Formula; Symmetry; Case; Method; Remark; Total spin moment m_s of the cell [Bohr magnetons]; Largest on-site spin moment [Bohr magnetons]
LaYNb2O8; C2; Ti substituting for Nb (site 2 of 2), 1 in 4; PBEsol+U; doubtful; 0.001; 0.000
B-tantala; -; neutral vacant oxygen site (site 2 of 3), 28-atom cell; mBJ; -; 0.000; 0.000